Simulation summary

formula  symmetry  theory  result
FeCu2Ga4  I4/mmm  GGA-PBEsol  c33 189.6 GPa; c44 71.94 GPa; νH 0.303; polycrystalline P-wave velocity 5.080 km/s; shear sound speed (polycrystalline) 2.702 km/s; elastic-constant Debye temperature TD 375.4 K
RbAgF2  R-3m  GGA-PBEsol  c33 59.22 GPa; c44 2.20 GPa; νH 0.411; polycrystalline P-wave velocity 2.395 km/s; shear sound speed (polycrystalline) 0.930 km/s; elastic-constant Debye temperature TD 107.5 K
MgCsN3O6  R3, No. 146  GGA-PBEsol  c33 63.58 GPa; c44 14.27 GPa; νH 0.283; polycrystalline P-wave velocity 3.958 km/s; shear sound speed (polycrystalline) 2.176 km/s; elastic-constant Debye temperature TD 303.6 K
Al3Ir2Fe  P4/mmm, No. 123  GGA-PBEsol  c33 395.6 GPa; c44 143.4 GPa; maximum spin magnetic moment on a single atom 0.096 μB; νH 0.254; polycrystalline P-wave velocity 6.014 km/s; shear sound speed (polycrystalline) 3.455 km/s